Computed values

Crystal	Space group	Method	Remark	Energy of mixing from GeSiO4 and GeSiS4 in the I-4 structure [meV/atom]
GeSiS₃O	P1	PBE+D3(BJ)	doubtful: it includes the strain energy of another functional's geometry	47.90